r2SCAN gives orthorhombic hafnium tantalum carbide (HfTaC) (Pnma, no. 62) a mass density of 13.77 g/cc, a formation energy with respect to competing phases of 74 meV atom⁻¹, a crystal binding energy relative to isolated atoms of 7.99 eV/atom and an electronic DOS g(EF) of 0.46 per eV per atom.

r2SCAN predicts that the (023) surface of orthorhombic Sc4SiS2 (Cmcm, no. 63) has a work function of 3.14 eV.